DFT results

Cl at the coincidence interface of Ru(0001) with N-terminated wurtzite AlN(000-1), one solute atom per 0.76 nm², matched at 4:3 surface cells, rotated by 30°, AlN strained by 0.5% and 0.5% by DFT (r2SCAN) (remark: not checked against measurements; an idealized interface, with no sites tried inside the AlN) => free-surface segregation energy from a substitutional site in bulk Ru (negative if bound) (solute on the Ru fracture surface) -6.35 eV